r²SCAN predicts that GeTi₃O₈ [P312] (remark: doubtful) has a hole conductivity effective mass (directional harmonic mean) of 2.231 m0.